Calculated properties

G0W0@ωB97X-D3(BJ)//ωB97X-D3(BJ) gives gaseous Ni(PF3) (name: (trifluorophosphine)nickel) (remark: not checked against measurements) a binding energy of occupied level 7 counted down from the HOMO, degenerate levels counted once of 16.8 eV, a binding energy of occupied level 8 counted down from the HOMO, degenerate levels counted once of 18.1 eV, a binding energy of occupied level 9 counted down from the HOMO, degenerate levels counted once of 18.8 eV, a binding energy of occupied level 10 counted down from the HOMO, degenerate levels counted once of 22.0 eV, a binding energy of occupied level 11 counted down from the HOMO, degenerate levels counted once of 37.7 eV and a binding energy of occupied level 12 counted down from the HOMO, degenerate levels counted once of 39.1 eV.
r2SCAN meta-GGA gives an O atom (bonded to 2 Ga and 1 Zn; 3.68 Å from the defect) at interstitial H (charge +1; as a hydroxyl; nearest metals Ga at 2.5 Å, Ga at 2.5 Å, Zn at 2.9 Å, In at 3.0 Å and In at 4.0 Å) in amorphous indium gallium zinc oxide with an atomic ratio of In:Ga:Zn = 1:2:1 (remark: such values missed their lab check; a learned potential made the glass; includes a lasting rearrangement of the glass) a ¹⁷O quadrupolar coupling constant C_Q of 5.15 MHz and an electric-field-gradient (EFG) asymmetry η of 0.39.
r2SCAN meta-GGA gives V_O–F complex near the a-La2O3/a-SiO2 interface (2.4 Å into the amorphous La2O3 from interface 1) (remark: one site in one model; a lower electronic state wasn't relaxed; includes a wider rearrangement of the stack; not checked against measurements) an Eb(F) at EF = EC of a-La2O3 (vs. free F atom, Eb > 0 means bound) of 7.13 eV.
DD-r2SCAN predicts that the Sn-vacancy pair (Sn_Ga–V_O) in β-Ga2O3 (C2/m, no. 12) (on the Ga site with 4 O neighbours at a mean 1.84 Å and the O site with 3 Ga neighbours at a mean 1.91 Å, net spin 1 μB at charge +2 and 0 μB at charge +1, in a metastable form at charge +2) (remark: one charge is never the lowest (negative U); the pair isn't bound at some charges; the host also self-traps holes; such barriers missed their lab check, and real ones can be far lower) has a classical hole capture barrier at charge +1 from the configuration coordinate diagram of 0.21 eV and a Marcus hole-capture barrier, q = +1 of 0.14 eV.
ωB97M-V/SMD//B3LYP-D4 gives the first transition state in the aqueous cleavage of the Ge-Ge bond of Ge(OGeH3)2(GeH3)-GeH3 (a cluster model of germanium under its native oxide) by OH⁻ (3 further explicit waters, etchant at 1 mol/L, associative path; at this point: Ge-O forms) a Wiberg bond order between the central Ge and the leaving Ge of 0.93, an IAO charge on the central Ge atom of 0.89 e, a charge of the departing Ge atom in the intrinsic atomic orbital basis of 0.26 e and a Wiberg bond index (WBI) for the incipient Ge–O bond of 0.04.
r2SCAN+rVV10 predicts that an O vacancy with added F near the interface of amorphous Al2O3 on monolayer WSe2 (1.7 Å into the amorphous Al2O3 from interface 1) (remark: one site in one model; not checked against measurements) has a binding energy (positive if bound) relative to interstitial F 4.1 Å into the amorphous Al2O3 (Fermi level at the VBM of monolayer WSe2) of 3.82 eV, a binding energy (positive if bound) relative to interstitial F 4.1 Å into the amorphous Al2O3 (Fermi level at mid-gap of monolayer WSe2) of 2.41 eV and a binding energy (positive if bound) relative to interstitial F 4.1 Å into the amorphous Al2O3 (Fermi level at the CBM of monolayer WSe2) of 1.00 eV.
a collision-limit estimate on PBE0-D3(BJ) predicts that the gas-phase reaction Cr(CO)5(CNMe) → Cr(CO)5 + CNMe (CNMe: methyl isocyanide) (remark: not checked against measurements) has a log10 of the upper limit to the high-pressure-limit rate constant (s⁻¹) at 200 °C of -3.9, a log10 of the upper limit to the high-pressure-limit rate constant (s⁻¹) at 300 °C of 0.0 and a log10 of the upper limit to the high-pressure-limit rate constant (s⁻¹) at 400 °C of 2.7.
r2SCAN on HSE06 geometries predicts that the Al-N pair (Al_Sn–N_O) in rutile SnO2 (charge -1, spin 1/2, about C2v symmetry, nucleus: Sn with 5 O at 2.07 to 2.09 Å and 1 N at 2.11 Å, 2.11 Å from the atom with the most spin, mean of 2 alike) has a spin-up minus spin-down electron count in the atom's Voronoi cell of -0.006 electrons.
r2SCAN meta-GGA gives an O atom (bonded to 2 Ga and 2 Zn; to 2 Ga and 1 Zn without the defect; 2.77 Å from the defect) at an O vacancy holding one H (charge -1; as H on metal; the missing O was bonded to 2 Ga and 1 Zn; nearest metals Ga at 1.7 Å, Zn at 2.0 Å, Ga at 2.5 Å, Zn at 3.0 Å and Ga at 3.1 Å) in non-crystalline Ga-Zn oxide of metal composition Ga:Zn = 2:1 (remark: not checked against measurements; a learned potential made the glass; metals trap two of the electrons; without the cell's charged background, about 0.2 eV higher per unit of positive charge; with the core hole its sign may differ) an O 1s binding energy shift in the initial-state approximation, relative to the O mean in the pristine film of -0.12 eV and an initial-state contribution to the O 1s binding energy shift, referenced to the same atom with no defect present of 0.22 eV.
HSE06 hybrid DFT gives interstitial O near the a-Al2O3/a-In3GaZn2O8 interface (1.4 Å into the amorphous Al2O3 from interface 2, bonded to 1 Al + 2 O at charge +2, bonded to 3 Al + 1 In at charge -2) (remark: one site in one model) a net spin magnetic moment in charge state 0 of 0.00 μ_B, a shortest interatomic distance from the O atom to a bonded neighbor, O, charge state 0 of 1.473 Å and a partial charge of the oxygen atom from intrinsic atomic orbitals, charge state 0 of -0.47 e.
PBEsol on r2SCAN geometries gives Os on Ti's site in TiAl3 (I4/mmm) (rich limits set by the pure elements or spontaneous vacancies, ignoring other compounds) (remark: not checked against measurements) a solution energy of Os under Ti-rich conditions, relative to bulk Os of 0.67 eV and a solution energy of Os under Al-rich conditions, relative to bulk Os of -0.95 eV.
harmonic transition-state theory on r2SCAN+rVV10//rev-vdW-DF2 predicts that the reaction AlH(Cp)* → AlH* + (Cp)* on Al/Ru-terminated RuAl(110) (remark: the same calculation in rev-vdW-DF2 missed its lab check on barriers; an adsorbate's ring lies on the surface, and has nearly left its metal; the slab's lower magnetic state isn't used) has a decadic logarithm of the forward rate coefficient in s⁻¹ at 200 °C of 8.7, a decadic logarithm of the forward rate coefficient in s⁻¹ at 300 °C of 9.7 and a decadic logarithm of the forward rate coefficient in s⁻¹ at 400 °C of 10.4.
G0W0@ωB97X-D3(BJ)//ωB97X-D3(BJ) gives gaseous SiMe3(SH) (name: trimethyl(sulfanyl)silane) a binding energy of occupied level 7 counted down from the HOMO, degenerate levels counted once of 14.7 eV and a binding energy of occupied level 8 counted down from the HOMO, degenerate levels counted once of 16.0 eV.
r2SCAN on r2SCAN+rVV10 geometries predicts that one triplet O2 molecule in amorphous phase of MgSiO3 (at one cell's lowest site, centred 2.33 Å from the nearest atom of the undisturbed glass, closest contact O to O 2.63 Å) (remark: not checked against measurements; a learned potential made the glass; the search can miss sites where the gas takes an electron or reacts) has an insertion energy (from the gas phase, negative when bound) of 0.40 eV.
r2SCAN+rVV10 predicts that an N atom (in C8H19N2OW; bonded to C and W, and to Hf of the surface) of the adsorbed product of the step O-W(NtBu)2(NMe2)* + H2O → O-W(NtBu)2(OH)* + HNMe2 (earlier: W(NtBu)2(NMe2)2 binds at O-H and loses NMe2 as HNMe2) on HfO2(-111) (monoclinic, hydroxylated, 2.3 terminal OH nm⁻² + 2.3 bridging OH nm⁻²) (coverage 0.76 per nm²) (remark: the product may have lower forms) has a bond distance R(N–C) of 1.49 Å, a bond distance R(N–W) of 1.88 Å, a d(N–Hf_surf) of 2.32 Å and a vertical position with respect to the top non-H surface atom prior to adsorption of 0.7 Å.
ωB97X-D3(BJ) gives the transition state of the gas-phase protolysis Ni(EtCp)2 + N2H4 → Ni(NH2NH)(EtCp) + EtCpH (triplet path; EtCpH: 1-ethylcyclopentadiene) an interatomic distance R(H-C) of the incipient bond of 1.22 Å and a MBO(H···C) for the bond being formed of 0.68.